## gaseous HfCl3(NHMe), name: trichloro(methylamido)hafnium
G0W0@ωB97X-D3(BJ)//ωB97X-D3(BJ) results
remark: not checked against measurements
IE of occupied level 13, numbered from the top with degenerate levels merged: 24.5 eV
IE of occupied level 14, numbered from the top with degenerate levels merged: 27.4 eV

## metallic rhodium (Rh) (Fm-3m), fluorine atoms randomly occupying rhodium lattice sites, 5.8 per 100 lattice sites
DFT (PBEsol) results
remark: many defects may have changed form on relaxing
root-mean-square displacement of atoms from their ideal lattice positions: 0.17 Å
maximum principal strain of any cell against the equal-volume ideal crystal, uncertainty up to 2 percentage points: 0.2 %

## amorphous indium gallium zinc oxide with an atomic ratio of In:Ga:Zn = 3:1:2, O atom (bonded to 2 In and 1 Ga; 3.80 Å from the defect) at an O vacancy holding one H (charge -1; as H on metal; the missing O was bonded to 1 In and 3 Zn; nearest metals Zn at 1.7 Å, Zn at 1.9 Å, In at 2.0 Å, Zn at 2.1 Å and Zn at 3.3 Å)
DFT (r2SCAN) results
remark: such values missed their lab check; a learned potential made the glass; it may ionize in a larger cell; metals trap two of the electrons, and in HSE06 such forms are almost never as stable as charge +1
C_Q(¹⁷O): 4.70 MHz
η (EFG): 0.45

## bixbyite In2O3 (Ia-3), B on In's site, C2-symmetric In site, charge +2, B relaxed off the site, no free-carrier scattering, 1e20 defects/cm³
HSE06 (partly with r2SCAN force constants) + T-matrix and Boltzmann transport results
remark: the same calculation in r2SCAN missed its lab check on dopants that give free carriers
average mass-only phonon-defect scattering rate at 0.5 THz: 0.012 ns⁻¹
average mass-only phonon-defect scattering rate at 1 THz: 0.17 ns⁻¹
average mass-only phonon-defect scattering rate at 1.5 THz: 0.80 ns⁻¹
average mass-only phonon-defect scattering rate at 2 THz: 2.3 ns⁻¹
average mass-only phonon-defect scattering rate at 3 THz: 11 ns⁻¹
average mass-only phonon-defect scattering rate at 4 THz: 35 ns⁻¹